Crystal; Space group; Functional; Phonon-limited resistivity at 300 K [μΩ cm]
Pd5HgSe; P4/mmm, tetragonal; GGA-PBEsol; 21.6
argentic oxide; P42/mmc, tetragonal; GGA-PBEsol; 77.1
BaOs2As2; I4/mmm, tetragonal; GGA-PBEsol; 55.2
LiCaAuPb; F-43m, cubic; GGA-PBEsol; 57.2